DFT results

r²SCAN+rVV10 shifted to the HSE06 gap gives C$_{6}$H$_{5}$ClIN [P2$_{1}$2$_{1}$2$_{1}$] a refractive index at long wavelengths of 1.87, an electronic permittivity of 3.51, a refractive index at 589 nm of 1.93, a birefringence at long wavelengths of 0.324, a birefringence at 589 nm of 0.363 and a Abbe number of 20.
r²SCAN+rVV10 shifted to the HSE06 gap predicts that LaPoI [Pmmn] has a refractive index at long wavelengths of 2.52, an electronic permittivity of 6.36, a refractive index at 589 nm of 2.89, a birefringence at long wavelengths of 0.276, a birefringence at 589 nm of 0.533 and an onset of direct absorption at 1 per μm of 2.62 eV.
r²SCAN+rVV10 shifted to the HSE06 gap gives KSr2AcS4 [P2/m] a refractive index at long wavelengths of 2.11, an electronic permittivity of 4.43, a refractive index at 589 nm of 2.20, a birefringence at long wavelengths of 0.053, a birefringence at 589 nm of 0.064 and an onset of direct absorption at 1 per μm of 3.50 eV.
r²SCAN+rVV10 shifted to the HSE06 gap predicts that RbVCl$_{6}$ [C2/m] has a refractive index at long wavelengths of 2.27, an electronic permittivity of 5.17, a refractive index at 589 nm of 3.07, a birefringence at long wavelengths of 0.200, a birefringence at 589 nm of 0.212 and an onset of direct absorption at 1 per μm of 1.83 eV.
r²SCAN+U+rVV10 shifted to the HSE06 gap gives Fe$_{2}$SnBr$_{6}$Cl$_{2}$ [P$\bar{3}$] a refractive index at long wavelengths of 2.07, an electronic permittivity of 4.31, a refractive index at 589 nm of 2.58, a birefringence at long wavelengths of 0.002, a birefringence at 589 nm of 0.201 and an onset of direct absorption at 1 per μm of 2.26 eV.
r²SCAN+U shifted to the HSE06 gap gives Li$_{5}$NiSi$_{2}$O$_{8}$ [C2] a refractive index at long wavelengths of 1.76, an electronic permittivity of 3.09, a refractive index at 589 nm of 1.86, a birefringence at long wavelengths of 0.106, a birefringence at 589 nm of 0.181 and an onset of direct absorption at 1 per μm of 2.69 eV.
r²SCAN+rVV10 shifted to the HSE06 gap gives Tl$_{2}$ErYS$_{4}$ [P2/m] a refractive index at long wavelengths of 2.57, an electronic permittivity of 6.61, a refractive index at 589 nm of 2.74, a birefringence at long wavelengths of 0.089, a birefringence at 589 nm of 0.110 and an onset of direct absorption at 1 per μm of 3.34 eV.
r²SCAN+rVV10 shifted to the HSE06 gap gives Cd$_{3}$Se$_{2}$S [Cc] a refractive index at long wavelengths of 2.43, an electronic permittivity of 5.89, a refractive index at 589 nm of 2.65, a birefringence at long wavelengths of 0.001, a birefringence at 589 nm of 0.003 and an onset of direct absorption at 1 per μm of 1.72 eV.
r²SCAN shifted to the HSE06 gap predicts that NaPt(SO$_{4}$)$_{2}$ [C2/m] has a refractive index at long wavelengths of 1.81, an electronic permittivity of 3.28, a refractive index at 589 nm of 1.87, a birefringence at long wavelengths of 0.059, a birefringence at 589 nm of 0.066 and a Abbe number of 12.
r²SCAN+rVV10 shifted to the HSE06 gap gives C$_{4}$H$_{6}$N$_{8}$O$_{8}$ [P2$_{1}$] a refractive index at long wavelengths of 1.72, an electronic permittivity of 2.97, a refractive index at 589 nm of 1.75, a birefringence at long wavelengths of 0.137, a birefringence at 589 nm of 0.147 and a Abbe number of 34.
r²SCAN+U shifted to the HSE06 gap predicts that K3Mn(CO3)(PO4) [P21/m] has a refractive index at long wavelengths of 1.59, an electronic permittivity of 2.51, a refractive index at 589 nm of 1.60, a birefringence at long wavelengths of 0.068, a birefringence at 589 nm of 0.071 and a Abbe number of 65.
r²SCAN shifted to the HSE06 gap gives Rb2HgPb [Cmcm] a refractive index at long wavelengths of 3.72, an electronic permittivity of 13.9, a refractive index at 589 nm of 2.88, a birefringence at long wavelengths of 0.862, a birefringence at 589 nm of 1.505 and an onset of direct absorption at 1 per μm of 0.66 eV.
r²SCAN shifted to the HSE06 gap gives ErAl$_{3}$C$_{3}$ [P6$_{3}$/mmc] a refractive index at long wavelengths of 3.01, an electronic permittivity of 9.06, a refractive index at 589 nm of 3.63, a birefringence at long wavelengths of 0.132, a birefringence at 589 nm of 0.377 and an onset of direct absorption at 1 per μm of 1.83 eV.
r²SCAN+rVV10 shifted to the HSE06 gap gives Rb2Na2GeS4 [C2/c] a refractive index at long wavelengths of 1.92, an electronic permittivity of 3.68, a refractive index at 589 nm of 1.98, a birefringence at long wavelengths of 0.018, a birefringence at 589 nm of 0.020 and a Abbe number of 20.
r²SCAN+U+rVV10 shifted to the HSE06 gap gives AgCrSnCl$_{6}$ [P312] a refractive index at long wavelengths of 2.14, an electronic permittivity of 4.58, a refractive index at 589 nm of 2.33, a birefringence at long wavelengths of 0.009, a birefringence at 589 nm of 0.051 and an onset of direct absorption at 1 per μm of 2.35 eV.
r²SCAN+U+rVV10 shifted to the HSE06 gap gives Na$_{2}$MoCl$_{6}$ [R$\bar{3}$] a refractive index at long wavelengths of 1.95, an electronic permittivity of 3.78, a refractive index at 589 nm of 2.00, a birefringence at long wavelengths of 0.004, a birefringence at 589 nm of 0.076 and an onset of direct absorption at 1 per μm of 1.64 eV.